Computed values

## amorphous oxide of In and Zn in the atomic ratio 1:2, O atom (bonded to 3 In at 2.04 to 2.10 Å), defect-free quenched configuration #5
r2SCAN with semicore states results
remark: such values missed their lab check; a learned potential made the glass; the sign means little, as η is near 1
C_Q (e²qQ/h) of ¹⁷O: 4.23 MHz